Calculated properties

## wurtzite-structure GaN with 8.33% of its cation sites occupied by Y, (0001) film under 0% biaxial strain, one quasirandom Ga44Y4N48 supercell, lowest of the unconstrained polarization-reversal paths found, 48 f.u. reversed
HSE06 on r2SCAN+rVV10 geometries results
computed band gap Eg (at the transition state): 3.01 eV

## 4-formula-unit SrTiO3 perovskite supercell with 3 Ba substituted for Sr, lowest arrangement found, (110) film at 0% biaxial strain, space group Pm
PBEsol results
remark: not checked against measurements; for one orientation of the dopants
computed band gap Eg: 2.22 eV